Crystal; Symmetry; System; Method; Remark; Electron effective mass [mₑ]; measured
GaTe (gallium(II) telluride); -; sheet; PBE+D3(BJ); -; 0.28; -
tetragonal Mg₂Zn₃O₅; I4̄m2; -; PBEsol; -; 0.23; -
KBiTi2O6; P4/mmm; at 5 GPa; r2SCAN; -; 0.73; -
orthorhombic Sn₂SiGeO₈; Pmmm; +1% biaxial (001) strain at constant perpendicular cell length; AM05; doubtful: the gap is so narrow that the bands may be inverted; 0.16; -
hexagonal AlN (aluminum nitride); P6₃/mmc; +1.5% uniaxial deformation along [112̄0]; PBE; doubtful; 0.43; -
monoclinic Al₈P₃As₅; Pm; uniaxial [001] strain of -3.6%, laterally clamped; LDA; -; 0.31; -
Ca2PbHfO6; I4/m; -; PBEsol; -; 0.41; -
Ba3ZrTi2O9; Amm2; -; PBE; -; 0.84; -
MoW₃O₈; -; sheet; PBEsol; -; 0.40; -
MgSn3O4; Cm; -; r2SCAN+rVV10; -; 0.43; -
gamma-gallium(II) selenide; -; -; MS2; doubtful; 0.13; GaSe (phase not stated): electron mass = 0.17 m_e (in the basal plane, direct-gap conduction band minimum)
In2ScAlO6; Cm; -3% uniaxial strain along [100], other dimensions held; LDA; -; 0.30; -
orthorhombic CaMgAsBr; Pmm2; -; PBE; doubtful: it relaxed to a cell whose proportions differ from the given one's by over 8%; 0.21; -
trigonal Pd₃P₂S₈ (palladium thiophosphate); P3̄m1; -; LDA; -; 1.03; -
MgCd2Ca2HgO6; Cm; -; PBEsol; -; 0.27; -
In3AlN4; Cm; +0.75% biaxial strain in the (001) plane; TPSS; doubtful: the gap is so narrow that the bands may be inverted; 0.05; -